We ran SevenNet-0 (machine-learned potential) on Pb4Cd2Se5S in C2/m and found that its bulk modulus K is 49 GPa.
When monoclinic ScHf2Zr2 in No. 12 is calculated with GGA-PBEsol, the volume is 22.0 Å^3/atom.
We ran r2SCANh on Li5H4F in C2/m and found that its calculated direct gap E_g,dir is 5.497 eV.
We ran SevenNet-l3i5 (machine-learned potential) on tetragonal YNi2Zn4 in No. 139 and found that its lowest zone-center optical phonon frequency (negative if imaginary) is 75.51 1/cm.
When orthorhombic SrCu3O4 in No. 65 is calculated with TM, the magnetic moment is 0.12 μB/atom.
We ran HSE on tetragonal TlAlS2 in No. 119 (on the lattice of KAlS2) and found that its mean NN distance is 2.529 angstrom and its ⟨d_NN⟩ (Tl site, 16-fold coordination) is 3.530 angstrom.
When tetragonal K2NaVO8 in No. 121 is calculated with MACE-MPA-0 (machine-learned potential) (remark: doubtful: it relaxed to a cell whose proportions differ from the given one's by over 8%), the Hill shear modulus is 8.85 GPa, the aggregate Young's modulus Y (VRH) is 24.61 GPa, the elastic tensor component C11 is 82.60 GPa, the elastic tensor component C12 is 25.08 GPa, the elastic tensor component C13 is 30.43 GPa and the elastic tensor component C33 is 34.34 GPa.
We ran HSE on TlScF6 in R-3 and found that its length of lattice vector c is 14.44 angstrom, its density is 4.332 g/cm^3, its mean NN distance is 2.033 angstrom, its minimum first-shell distance around Sc is 2.016 angstrom and its maximum first-shell bond length around scandium is 2.016 angstrom.
When tetragonal YZrTaO6 in No. 102 is calculated with SevenNet-l3i5 (machine-learned potential), the bulk modulus K is 187 GPa.
We ran HSE on rhombohedral BiFeO3 in No. 161 (-3% biaxial strain in the (0001) plane) and found that its magnetic moment is 0.00 μB/atom. When BiFeO3 (perovskite) is measured, the saturation moment per atom is 0.01 μB (in a saturating field, 5 K, weak ferromagnetism of canted antiferromagnet, epitaxial film, SQUID magnetometry).
We ran HSE on tetragonal BaRu2GeAs in No. 107 and found that its lowest zone-center optical phonon frequency (negative if imaginary) is 94.36 1/cm.
We ran r2SCAN-L on L12 Ag3In (+3.38% shear strain between [001] and [110]) and found that its near-Fermi-level density of states (DOS, window half-width ≈ 0.2 eV) is 0.310 states/eV per atom, its average electron speed at the Fermi level is 11.94 10⁵ m/s and its τ_shear is 0.682 GPa.